crystal; symmetry; theory; remark; highest zone-center phonon [cm-1]
Hf2TiSiO8; Cmm2; DFT (PBEsol); without LO-TO splitting; 831